DFT results

| Crystal | System | Functional | Remark | Classical hole-capture energy barrier from the crossing of the configuration-coordinate curves, initial charge 0 [eV] | Hole capture barrier from Marcus theory (initial charge state 0) [eV] |
|---|---|---|---|---|---|
| ZB GaAs | Si_As-V_As complex, net spin 1 μB at charge +1 and 0 μB at charge 0 | DD-r²SCAN | one charge is never the lowest (negative U); one vibration describes it poorly; from an extrapolated curve; such barriers missed their lab check, and real ones can be far lower | 0.14 | 0.10 |